Calculations on the band of the umbrella of CH3 bonded to N (mixed with the antisymmetric deformation of CH3 bonded to Si; 2 modes per cell) at the reacting site after the step SiMe3(NMe2) → SiMe3* + NMe2* on adsorbate-free Si(100) with tilted dimers in a p(2×2) arrangement (cell area 1.2 nm²) with r²SCAN+rVV10 (remark: the product may have lower forms) yield an intensity-weighted mean harmonic frequency of 1454 cm⁻¹ and a harmonic vibrational frequency upon H-to-D isotopic substitution of 1120 cm⁻¹.

With HSE06 at r²SCAN's lattice, we obtain for Sn_Hf-C_O in monoclinic HfO2 [P21/c] (charge +2, at a 3-fold site of O, C1 symmetry, local vibrational mode: the highest of 3) (remark: its lab check passed, but had no case like this) an ω_harm of 1148 cm⁻¹.

Calculations on the band of the symmetric C-H stretch of CH3 bonded to N (one mode per cell) at the reacting site after the step N-H* + SiMe2(NMe2)2 → N-SiMe(NMe2)2* + CH4 on NH2/NH-terminated β-Si3N4(0001) (6.0 NH2 nm⁻², 6.0 NH nm⁻²) (cell area 1.5 nm²) with r²SCAN+rVV10 (remark: such values missed their lab check in r2SCAN+rVV10; the product may have lower forms) yield a harmonic vibrational wavenumber ν̃ of 2938 cm⁻¹, an anharmonicity-corrected wavenumber (Morse model) of 2800 cm⁻¹ and a harmonic vibrational frequency upon H-to-D isotopic substitution of 2117 cm⁻¹.

With r²SCAN+rVV10, we obtain for the band of the O-H stretch of hydrogen-bonded OH bonded to Si (the higher in wavenumber of 2 such; one mode per cell) at the reacting site before the step O-Hf(C5H5)(NMe2)2* → O-HfH(C5H5)(NMe2)* + MeN=CH2 (earlier: HfCp(NMe2)3 binds at O-H and loses NMe2 as HNMe2) on low-cristobalite SiO2(101) (single-silanol coverage: 4.9 nm⁻²) (cell area 1.6 nm²) (remark: such values missed their lab check in r2SCAN+rVV10) a harmonic vibrational wavenumber ν̃ of 3538 cm⁻¹ and a harmonic vibrational frequency upon H-to-D isotopic substitution of 2578 cm⁻¹.